Computed values

| formula | symmetry | case | functional | remark | ω_max(Γ) [1/cm] | experiment |
|---|---|---|---|---|---|---|
| ordered Mg₀.₅Zn₀.₅O | Pmc2₁ | +3% [100] uniaxial strain | rigid-ion Morse (force field) | without LO-TO splitting | 634 | - |
| AuAg₂In₃ | Fmm2 | - | MACE-MPA-0 (machine-learned potential) | without LO-TO splitting | 164 | - |
| TaRuZn₂ | Fm3̄m | - | MACE-MPA-0 (machine-learned potential) | without LO-TO splitting | 210 | - |
| rutile HfO₂ | - | - | PET-MAD-S 1.6 (machine-learned potential) | without LO-TO splitting | 799 | HfO2 (monoclinic, P21/c): highest zone-centre phonon 774 cm⁻¹ (highest Raman-active mode, Raman spectroscopy) |